- cubic Cs2TeI6 in Fm-3m, no. 225, [111] axis strained uniaxially by -1%: PBE0@PBE calculated band gap 2.4 eV [measured: unstrained Cs2TeI6 (Fm-3m): band gap 1.5 eV (indirect)]
- Hf2Ni2Sn in P4/mbm, +1% uniaxial strain along [001], other dimensions held: DFT (PBE) calculated band gap 0.0 eV